Computed values

1. monoclinic BaAsPN4 in Cc: HSE06+BSE binding energy of the lowest zero-momentum exciton 0.583 eV, first bright exciton energy EX 3.421 eV, n at 589 nm including e–h interaction 2.251